Calculated properties

transition-state theory on rev-vdW-DF2//r2SCAN+rVV10 predicts that HfI4 adsorbed on a full inhibitor layer of acetic acid (bound by AcOH → C2H3O2* + ½ H2; 7.6 per nm²) on bare Ru(0001) (1.57 nm² cell, gas at 10 Pa) (remark: not checked against measurements; with estimated vibrations) has a log10(θ) at adsorption-desorption equilibrium for the intact molecule, 250 °C, reactions ignored of -10.9.
transition-state theory on r2SCAN+rVV10 gives MoOF4 adsorbed on beta-Si3N4 (0001) with 6.0 OH and 6.0 NH groups per nm² (surface cell area 1.50 nm², p = 10 Pa) (remark: not checked against measurements; includes a surface proton's move; the slab has a lower form) a log10(θ) at adsorption-desorption equilibrium for the intact molecule, 250 °C, reactions ignored of -2.6.
transition-state theory on r2SCAN+rVV10 predicts that MoF6 adsorbed on methylated amorphous SiO2 as a model for SiOCH, with 2.8 Si–CH3 nm⁻² and 1.4 OH nm⁻² (surface cell area 1.45 nm², p = 10 Pa) (remark: not checked against measurements; one patch of a glass that a learned potential made; the slab may have a lower form) has a log10(θ) at adsorption-desorption equilibrium for the intact molecule, 250 °C, reactions ignored of -7.2.
transition-state theory on r2SCAN+rVV10 predicts that acetylacetone (enol) adsorbed on hydroxylated (-111) surface of monoclinic ZrO2, with 4.5 bridging OH groups per nm² (surface cell area 1.33 nm², p = 10 Pa) (remark: not checked against measurements) has a log10(θ) at adsorption-desorption equilibrium for the intact molecule, 250 °C, reactions ignored of -2.9.
transition-state theory on r2SCAN+rVV10 predicts that bis(ethylcyclopentadienyl)ruthenium adsorbed on a full inhibitor layer of dichlorodimethylsilane (bound by SiMe2Cl2 → SiC2H6Cl* + Cl*; 1.7 per nm²) on TiN (100), bare (surface cell area 1.78 nm², p = 10 Pa) (remark: not checked against measurements; with estimated vibrations) has a log10(θ) at adsorption-desorption equilibrium for the intact molecule, 250 °C, reactions ignored of -5.4.
transition-state theory on r2SCAN+rVV10 gives dicarbonyl(methylcyclopentadienyl)(nitrosyl)molybdenum adsorbed on a full inhibitor layer of (dimethylamino)trimethylsilane (bound by SiMe3(NMe2) + H* → SiC3H9* + C2H7N; 2.7 per nm²) on amorphous Al2O3 with 7.2 OH per nm² (1.11 nm² cell, gas at 10 Pa) (remark: not checked against measurements; one patch of a glass that a learned potential made; the slab has a lower form; with estimated vibrations) a log10(θ) at adsorption-desorption equilibrium for the intact molecule, 250 °C, reactions ignored of -7.5.
transition-state theory on r2SCAN+rVV10 gives tricarbonyl(trimethylenemethane)ruthenium adsorbed on a full inhibitor layer of butanal (bound by butanal → C4H7O* + ½ H2; 4.0 per nm²) on bare (110) face of tungsten (surface cell area 1.48 nm², p = 10 Pa) (remark: not checked against measurements; with estimated vibrations) a log10(θ) at adsorption-desorption equilibrium for the intact molecule, 250 °C, reactions ignored of -10.2.
transition-state theory on optB88-vdW//r2SCAN+rVV10 gives ZrCl4 adsorbed on a-HfO2 slab with 6.7 surface OH per nm² (surface cell area 1.19 nm², p = 10 Pa) (remark: not checked against measurements; includes a surface proton's move; one patch of a glass that a learned potential made) a log10(θ) at adsorption-desorption equilibrium for the intact molecule, 250 °C, reactions ignored of 0.0.
transition-state theory on r2SCAN+rVV10 predicts that bis(ethylcyclopentadienyl)ruthenium adsorbed on a full inhibitor layer of hexafluoroacetylacetone (enol) (bound by Hhfac → C5HO2F6* + ½ H2; 2.7 per nm²) on bare (111) face of copper (surface cell area 1.48 nm², p = 10 Pa) (remark: not checked against measurements; the inhibitors move aside, over an unknown barrier; with estimated vibrations) has a log10(θ) at adsorption-desorption equilibrium for the intact molecule, 250 °C, reactions ignored of -8.5.
transition-state theory on rev-vdW-DF2//r2SCAN+rVV10 gives MoO2Cl2 adsorbed on a full inhibitor layer of ethanol (bound by EtOH → C2H5O* + ½ H2; 5.9 per nm²) on bare Mo(110) (1.54 nm² cell, gas at 10 Pa) (remark: not checked against measurements; it binds more strongly between the inhibitors; the adsorbed precursor is ionized, so this holds only at about one per cell; with estimated vibrations) a log10(θ) at adsorption-desorption equilibrium for the intact molecule, 400 °C, reactions ignored of -5.6.